We ran DFT-PBEsol on wurtzite AlN (+2% biaxial (0001) strain at constant perpendicular cell length) and found that its hole mass (harmonic mean over directions) is 0.630 m_e, its energy relative to the unstrained cell is 12.13 meV/atom and its mean in-plane stress, positive in tension is 9.476 GPa. We ran DFT (LDA) on ZrCoBi (space group F-43m) and found that its hole mass (harmonic mean over directions) is 1.174 m_e.